Simulation summary

Q: What does DFT-HSE06 give for Zn2Y2Cu2As3P [Cm, monoclinic] ((001) in-plane biaxial strain of +1%)?
A: The calculated E_g^dir is 0.607 eV, the energy relative to the unstrained structure is 1.691 meV per atom and the average in-plane normal stress (+ tensile, − compressive) is 1.387 GPa.

Task: estimate the DD-PBE0 result for double perovskite strontium aluminum niobate (+1.6% strain along the [110] axis, no transverse cell relaxation).
Answer: calculated E_g^dir 5.070 eV